Computed values

Within r2SCAN+rVV10, AuLa5Te4 [No. 87] is found to have a field gradient Vzz (Te) of 3.71 ×10²¹ V/m² and a field gradient's asymmetry (Te) of 0.95.
AuFrBr2Cl [No. 139] was studied in r2SCAN+rVV10, where its field gradient Vzz (Fr) equals -0.95 ×10²¹ V/m², its field gradient's asymmetry (Fr) equals 0.00, its field gradient Vzz (Br) equals 56.2 ×10²¹ V/m², its field gradient's asymmetry (Br) equals 0.06, its quadrupole coupling size (Br) equals 419 MHz and its highest NQR line (Br) equals 210 MHz.
Within r2SCAN, Y2Zn16Al [R3m] is found to have a field gradient Vzz (Al) of -2.16 ×10²¹ V/m², a field gradient's asymmetry (Al) of 0.00, a quadrupole coupling size (Al) of 7.67 MHz and a highest NQR line (Al) of 2.30 MHz.
Within r2SCAN, Ga2Sc3Y [No. 26] is found to have a field gradient Vzz (Y) of 2.64 ×10²¹ V/m² and a field gradient's asymmetry (Y) of 0.97.
Ga4PdRu2La [No. 166] was studied in r2SCAN, where its field gradient Vzz (La) equals 1.45 ×10²¹ V/m², its field gradient's asymmetry (La) equals 0.00, its quadrupole coupling size (La) equals 7.23 MHz, its highest NQR line (La) equals 1.55 MHz, its field gradient Vzz (Ru) equals 0.59 ×10²¹ V/m² and its field gradient's asymmetry (Ru) equals 0.00.
K2Ac2RhO7 [R-3c] was studied in r2SCAN, where its field gradient Vzz (Ac) equals -33.8 ×10²¹ V/m² and its field gradient's asymmetry (Ac) equals 0.05.
Within r2SCAN, AgIr2Mg8 [No. 12] is found to have a field gradient Vzz (Ag) of -4.95 ×10²¹ V/m² and a field gradient's asymmetry (Ag) of 0.90.
La11Pd4Ga9 [Cmmm] was studied in r2SCAN, where its field gradient Vzz (Pd) equals 17.7 ×10²¹ V/m², its field gradient's asymmetry (Pd) equals 0.46, its quadrupole coupling size (Pd) equals 283 MHz and its highest NQR line (Pd) equals 81.7 MHz.
AlHgCl4 [No. 2] was studied in r2SCAN+rVV10, where its field gradient Vzz (Al) equals 1.40 ×10²¹ V/m², its field gradient's asymmetry (Al) equals 0.17, its quadrupole coupling size (Al) equals 4.97 MHz and its highest NQR line (Al) equals 1.48 MHz.
Within r2SCAN+rVV10, Sn2SeCl2 [No. 166] is found to have a field gradient Vzz (Sn) of 1.19 ×10²¹ V/m², a field gradient's asymmetry (Sn) of 0.00, a field gradient Vzz (Se) of 0.88 ×10²¹ V/m², a field gradient's asymmetry (Se) of 0.00, a field gradient Vzz (Cl) of -2.17 ×10²¹ V/m² and a field gradient's asymmetry (Cl) of 0.00.
Within r2SCAN, CaPdSn [P-62m] is found to have a field gradient Vzz (Ca) of -1.05 ×10²¹ V/m², a field gradient's asymmetry (Ca) of 0.52, a quadrupole coupling size (Ca) of 1.03 MHz, a highest NQR line (Ca) of 0.215 MHz, a field gradient Vzz (Sn) of 8.89 ×10²¹ V/m² and a field gradient's asymmetry (Sn) of 0.23.
KGaF4 [Pnma] was studied in r2SCAN, where its field gradient Vzz (Ga) equals -8.55 ×10²¹ V/m², its field gradient's asymmetry (Ga) equals 0.03, its quadrupole coupling size (Ga) equals 35.4 MHz and its highest NQR line (Ga) equals 17.7 MHz.